Calculated properties

| Compound | Symmetry | Functional | Result |
|---|---|---|---|
| Ca2TaN3 | Cmc21, No. 36 | PBE | ρ_calc 5.08 g cm⁻³; cohesive energy per atom 5.89 eV atom⁻¹ |
| Sc3SnO | Pm-3m, No. 221 | PBE | calculated E_gap 0.0 eV |